DFT results

an O vacancy in amorphous InGaZnO4 of low density (5.24 g/cm³) (168-atom sample no. 3) was studied in HISS + transition-state theory with r2SCAN prefactors (remark: a learned potential made the glass; not checked against measurements; corrected for the glass's own relaxation), where its log10 D (cm²/s) at 100 °C, E_F at the CBM, with trapping in charge state 0 equals -28.4, its log10 D (cm²/s) at 200 °C, E_F at the CBM, with trapping in charge state 0 equals -22.1, its log10 D (cm²/s) at 300 °C, E_F at the CBM, with trapping in charge state 0 equals -18.0 and its log10 D (cm²/s) at 400 °C, E_F at the CBM, with trapping in charge state 0 equals -15.2.